First-principles data

LaAuBi2 (space group P4/nmm) by r²SCAN+rVV10 => electron occupation of the 6s subshell per bismuth atom 1.7, mean energy of the filled bismuth 6s states measured from the Fermi level -10.96 eV, electron occupation of the 6p subshell per bismuth atom 3.3, mean energy of the filled bismuth 6p states measured from the Fermi level -2.58 eV
monoclinic PbBOF3 (space group P2_1/c, #14) by r²SCAN+rVV10 => electron occupation of the 2p subshell per oxygen atom 4.9, band center ε_2p − E_VBM of occupied O states -2.66 eV, electron occupation of the 2p subshell per fluorine atom 5.6, band center ε_2p − E_VBM of occupied F states -3.24 eV
rhombohedral LaRh2IrGa4 intermetallic (space group R-3m, #166) by r2SCAN meta-GGA => electron occupation of the 5d subshell per iridium atom 8.1, mean energy of the filled iridium 5d states measured from the Fermi level -3.19 eV, electron occupation of the 4s subshell per gallium atom 1.1, mean energy of the filled gallium 4s states measured from the Fermi level -7.11 eV, electron occupation of the 4p subshell per gallium atom 2.0, mean energy of the filled gallium 4p states measured from the Fermi level -3.69 eV
orthorhombic silver magnesium fluoride (Ag2MgF5) (space group Pbcn, #60) by r2SCAN meta-GGA => electron occupation of the 4d subshell per silver atom 9.6, mean energy of the filled silver 4d states measured from the Fermi level -2.05 eV, electron occupation of the 2p subshell per fluorine atom 5.7, mean energy of the filled fluorine 2p states measured from the Fermi level -3.48 eV
monoclinic rubidium sodium thorium telluride (Rb3NaTh2Te6) (space group C2/m, #12) by r²SCAN+rVV10 => electron occupation of the 4p subshell per rubidium atom 6.0, band center ε_4p − E_VBM of occupied Rb states -10.98 eV, electron occupation of the 6d subshell per thorium atom 2.4, electron occupation of the 5f subshell per thorium atom 0.6, band center ε_5f − E_VBM of occupied Th states -0.98 eV, electron occupation of the 5s subshell per tellurium atom 1.7
trigonal cesium gallium zirconium bromide (CsGaZrBr6) (space group P-31c, #163) by r²SCAN+rVV10 => electron occupation of the 5p subshell per cesium atom 6.0, band center ε_5p − E_VBM of occupied Cs states -7.59 eV, electron occupation of the 4s subshell per gallium atom 1.9, band center ε_4s − E_VBM of occupied Ga states -2.73 eV, electron occupation of the 4p subshell per gallium atom 1.0, electron occupation of the 4d subshell per zirconium atom 2.5
HfVIr (space group Imma) by r2SCAN meta-GGA => electron occupation of the 5d subshell per hafnium atom 3.1, mean energy of the filled hafnium 5d states measured from the Fermi level -2.51 eV, electron occupation of the 3d subshell per vanadium atom 3.9, mean energy of the filled vanadium 3d states measured from the Fermi level -1.96 eV, electron occupation of the 5d subshell per iridium atom 7.9, mean energy of the filled iridium 5d states measured from the Fermi level -3.79 eV
monoclinic strontium yttrium silver sulfide (Sr2YAg5S6) (space group C2/m, #12) by r2SCAN meta-GGA => electron occupation of the 4d subshell per silver atom 9.8, band center ε_4d − E_VBM of occupied Ag states -3.57 eV, electron occupation of the 4d subshell per yttrium atom 1.8, electron occupation of the 3p subshell per sulfur atom 5.1, band center ε_3p − E_VBM of occupied S states -2.68 eV
monoclinic Ag5In2 intermetallic (space group C2/c, #15) by r2SCAN meta-GGA => electron occupation of the 4d subshell per silver atom 9.8, mean energy of the filled silver 4d states measured from the Fermi level -4.99 eV, electron occupation of the 5s subshell per indium atom 1.3, mean energy of the filled indium 5s states measured from the Fermi level -5.69 eV, electron occupation of the 5p subshell per indium atom 2.4, mean energy of the filled indium 5p states measured from the Fermi level -3.60 eV
monoclinic zinc manganese protactinium oxide (ZnMnPa2O8) (space group C2, #5) by r2SCAN meta-GGA => electron occupation of the 5f subshell per protactinium atom 1.4, band center ε_5f − E_VBM of occupied Pa states -2.05 eV, electron occupation of the 2p subshell per oxygen atom 4.7, band center ε_2p − E_VBM of occupied O states -2.50 eV
monoclinic zinc palladium chloride (Zn2PdCl6) (space group C2/c, #15) by r²SCAN+rVV10 => electron occupation of the 3d subshell per zinc atom 10, band center ε_3d − E_VBM of occupied Zn states -5.78 eV, electron occupation of the 4d subshell per palladium atom 8.8, band center ε_4d − E_VBM of occupied Pd states -1.45 eV, electron occupation of the 3p subshell per chlorine atom 5.5, band center ε_3p − E_VBM of occupied Cl states -2.55 eV
tetragonal lanthanum rhodium tin antimonide (La2Rh4SnSb3) (space group P-4m2, #115) by r2SCAN meta-GGA => electron occupation of the 5p subshell per antimony atom 3.3, mean energy of the filled antimony 5p states measured from the Fermi level -3.81 eV
monoclinic sodium americium sulfide (Na2AmS3) (space group C2/m, #12) by r2SCAN meta-GGA => electron occupation of the 6d subshell per americium atom 2.3, electron occupation of the 5f subshell per americium atom 6.3, mean energy of the filled americium 5f states measured from the Fermi level -1.06 eV, electron occupation of the 3p subshell per sulfur atom 4.7, mean energy of the filled sulfur 3p states measured from the Fermi level -1.90 eV
monoclinic lithium thallium cerium selenide (LiTlCeSe3) (space group P2_1/m, #11) by r²SCAN+rVV10 => electron occupation of the 4p subshell per selenium atom 4.6, band center ε_4p − E_VBM of occupied Se states -1.52 eV
rhombohedral palladium indium sulfide (Pd3In2S2) (space group R-3m, #166) by r2SCAN meta-GGA => electron occupation of the 3p subshell per sulfur atom 4.5, mean energy of the filled sulfur 3p states measured from the Fermi level -4.07 eV
orthorhombic NaTlSiO4 (space group Pnma, #62) by r2SCAN meta-GGA => electron occupation of the 6s subshell per thallium atom 0.7, band center ε_6s − E_VBM of occupied Tl states -5.54 eV, electron occupation of the 6p subshell per thallium atom 0.7, band center ε_6p − E_VBM of occupied Tl states -3.21 eV, electron occupation of the 3p subshell per silicon atom 0.9, band center ε_3p − E_VBM of occupied Si states -3.53 eV
monoclinic calcium gallium niobium oxide (Ca2GaNbO6) (space group C2/m, #12) by r2SCAN meta-GGA => electron occupation of the 4s subshell per gallium atom 0.5, band center ε_4s − E_VBM of occupied Ga states -5.90 eV, electron occupation of the 4p subshell per gallium atom 0.7, band center ε_4p − E_VBM of occupied Ga states -3.77 eV, electron occupation of the 4d subshell per niobium atom 2.6, band center ε_4d − E_VBM of occupied Nb states -3.51 eV
orthorhombic Y2NiRuGa4 intermetallic (space group Amm2, #38) by r2SCAN meta-GGA => electron occupation of the 4d subshell per yttrium atom 2.0, mean energy of the filled yttrium 4d states measured from the Fermi level -2.48 eV, electron occupation of the 3d subshell per nickel atom 8.8, mean energy of the filled nickel 3d states measured from the Fermi level -1.90 eV, electron occupation of the 4d subshell per ruthenium atom 7.5, mean energy of the filled ruthenium 4d states measured from the Fermi level -2.05 eV
cubic SrVO3 by r²SCAN+U => electron occupation of the 3d subshell per vanadium atom 3.0, mean energy of the filled vanadium 3d states measured from the Fermi level -4.35 eV, electron occupation of the 2p subshell per oxygen atom 5.0, mean energy of the filled oxygen 2p states measured from the Fermi level -4.38 eV
tetragonal francium strontium fluoride (Fr2SrF4) (space group I4/mmm, #139) by r2SCAN meta-GGA => electron occupation of the 2p subshell per fluorine atom 5.8, band center ε_2p − E_VBM of occupied F states -0.72 eV
tetragonal La4ScPd15 intermetallic (space group P4/mmm, #123) by r2SCAN meta-GGA => electron occupation of the 4d subshell per palladium atom 9.3, mean energy of the filled palladium 4d states measured from the Fermi level -2.69 eV
rhombohedral Tl3PaSb3S8 (space group R-3m, #166) by r²SCAN+rVV10 => electron occupation of the 5s subshell per antimony atom 1.9, mean energy of the filled antimony 5s states measured from the Fermi level -9.07 eV, electron occupation of the 5p subshell per antimony atom 2.2, electron occupation of the 3p subshell per sulfur atom 4.5, mean energy of the filled sulfur 3p states measured from the Fermi level -3.85 eV
monoclinic yttrium scandium zirconium antimonide (Y2ScZrSb4) (space group P2/m, #10) by r²SCAN+rVV10 => electron occupation of the 4d subshell per yttrium atom 2.1, electron occupation of the 3d subshell per scandium atom 1.8, mean energy of the filled scandium 3d states measured from the Fermi level -2.50 eV, electron occupation of the 4d subshell per zirconium atom 3.0, mean energy of the filled zirconium 4d states measured from the Fermi level -2.80 eV, electron occupation of the 5s subshell per antimony atom 1.5
cubic barium silver antimonide (Ba2AgSb) (space group Fm-3m, #225) by r²SCAN+rVV10 => electron occupation of the 5p subshell per barium atom 6.0, band center ε_5p − E_VBM of occupied Ba states -14.09 eV, electron occupation of the 4d subshell per silver atom 9.9, band center ε_4d − E_VBM of occupied Ag states -4.52 eV, electron occupation of the 5s subshell per antimony atom 1.8, band center ε_5s − E_VBM of occupied Sb states -8.52 eV
tetragonal platinum ruthenium oxide (PtRuO4) (space group I4_1md, #109) by r2SCAN meta-GGA => electron occupation of the 5d subshell per platinum atom 7.6, band center ε_5d − E_VBM of occupied Pt states -4.70 eV, electron occupation of the 4d subshell per ruthenium atom 5.9, band center ε_4d − E_VBM of occupied Ru states -3.52 eV, electron occupation of the 2p subshell per oxygen atom 4.8, band center ε_2p − E_VBM of occupied O states -4.99 eV
monoclinic C4HClN2S2 (space group P2_1/c, #14) by r²SCAN+rVV10 => electron occupation of the 3p subshell per sulfur atom 3.6, band center ε_3p − E_VBM of occupied S states -4.16 eV, electron occupation of the 3p subshell per chlorine atom 5.0, band center ε_3p − E_VBM of occupied Cl states -4.18 eV
triclinic Ni3OF5 (space group P1, #1) by r²SCAN+U => electron occupation of the 3d subshell per nickel atom 8.1, band center ε_3d − E_VBM of occupied Ni states -2.37 eV, electron occupation of the 2p subshell per oxygen atom 4.8, band center ε_2p − E_VBM of occupied O states -2.98 eV, electron occupation of the 2p subshell per fluorine atom 5.7, band center ε_2p − E_VBM of occupied F states -3.76 eV
monoclinic LiIn2S3I (space group Cm, #8) by r²SCAN+rVV10 => electron occupation of the 5s subshell per indium atom 0.9, band center ε_5s − E_VBM of occupied In states -6.32 eV, electron occupation of the 5p subshell per indium atom 1.5, electron occupation of the 3p subshell per sulfur atom 4.8, band center ε_3p − E_VBM of occupied S states -2.32 eV, electron occupation of the 5p subshell per iodine atom 5.3
Mg5ZnIn2 (space group P63/mmc) by r2SCAN meta-GGA => electron occupation of the 3d subshell per zinc atom 10, mean energy of the filled zinc 3d states measured from the Fermi level -7.87 eV, electron occupation of the 5s subshell per indium atom 1.6, mean energy of the filled indium 5s states measured from the Fermi level -6.08 eV, electron occupation of the 5p subshell per indium atom 3.9, mean energy of the filled indium 5p states measured from the Fermi level -2.38 eV
hexagonal Hf4C2TeSe (space group P-6m2, #187) by r2SCAN meta-GGA => electron occupation of the 5p subshell per tellurium atom 4.3, mean energy of the filled tellurium 5p states measured from the Fermi level -4.55 eV, electron occupation of the 4p subshell per selenium atom 4.5, mean energy of the filled selenium 4p states measured from the Fermi level -5.09 eV
monoclinic Ba3P2Se8 (space group P2_1/c, #14) by r²SCAN+rVV10 => electron occupation of the 5p subshell per barium atom 6.0, band center ε_5p − E_VBM of occupied Ba states -12.63 eV, electron occupation of the 3p subshell per phosphorus atom 3.0, electron occupation of the 4p subshell per selenium atom 4.8, band center ε_4p − E_VBM of occupied Se states -2.08 eV
orthorhombic NiAgIn intermetallic (space group Cmcm, #63) by r2SCAN meta-GGA => electron occupation of the 5p subshell per indium atom 2.5, mean energy of the filled indium 5p states measured from the Fermi level -3.70 eV